DFT results

## GeSnC2 in R3m, (11-20) surface, 5.1 Å film
WC results
remark: doubtful: it includes the strain energy of another functional's geometry
surface energy: 1.01 J/m2

## Hf2TiC3 in I4/mmm, tetragonal, (110)-oriented surface, slab thickness = 9.1 Å
SevenNet-0 (machine-learned potential) results
surface energy: 1.75 J/m2

## Cu6Zn in R-3m, rhombohedral, (11-20)-oriented surface, slab thickness = 5.1 Å
DFT-PBEsol results
surface energy: 1.75 J/m2

## Fe3CoB2 in Fmm2, (110) surface, 7.2 Å film
DFT-r2SCAN results
remark: doubtful: it includes the strain energy of another functional's geometry
surface energy: 2.63 J/m2

## Co3NiSi4 in P21, monoclinic, (001)-oriented surface, slab thickness = 8.9 Å
MACE-MPA-0 (machine-learned potential) results
surface energy: 1.54 J/m2

## TaNb2N3 in R32, rhombohedral, (10-10)-oriented surface, slab thickness = 7.3 Å
DFT-PBEsol results
surface energy: 3.32 J/m2

## Sc3GaN4 in I4/mmm, (100) surface, 6.7 Å film
PET-OMat-S (machine-learned potential) results
surface energy: 1.02 J/m2

## B20 CrSi, (001)-oriented surface, slab thickness = 9.1 Å
DFT (LDA) results
remark: doubtful
surface energy: 2.56 J/m2

## CuInSSe in R3m, rhombohedral, (11-20)-oriented surface, slab thickness = 8.0 Å
PET-MAD-S 1.6 (machine-learned potential) results
surface energy: 0.40 J/m2

## Ti2GeSi3 in P2/c, monoclinic, (001)-oriented surface, slab thickness = 6.4 Å
rev-vdW-DF2 results
remark: doubtful: it includes the strain energy of another functional's geometry
surface energy: 1.98 J/m2

## ScAlO3 in R-3, rhombohedral, (11-20)-oriented surface, slab thickness = 10.2 Å
rigid-ion Morse (force field) results
surface energy: 2.07 J/m2

## rutile SnO2 in P42/mnm, tetragonal, (001)-oriented surface, slab thickness = 8.0 Å
DFT-PBEsol results
surface energy: 2.09 J/m2

## Nb4CN in P21/m, (010) surface, 6.2 Å film
DFT-PBEsol results
surface energy: 3.16 J/m2

## NbVN2 in P3m1, trigonal, (11-20)-oriented surface, slab thickness = 4.6 Å
PET-OMat-S (machine-learned potential) results
surface energy: 1.18 J/m2

## TaC in P63/mmc, hexagonal, (11-20)-oriented surface, slab thickness = 3.7 Å
DFT-PBE results
surface energy: 2.23 J/m2
lab value: TaC (phase not stated): mean surface energy 1.29 J/m² (1373 K)

## KSr2AsI2 in P-6m2, hexagonal, (11-20)-oriented surface, slab thickness = 9.0 Å
PBEsol+D3(BJ) results
remark: doubtful: it includes the strain energy of another functional's geometry
surface energy: 0.65 J/m2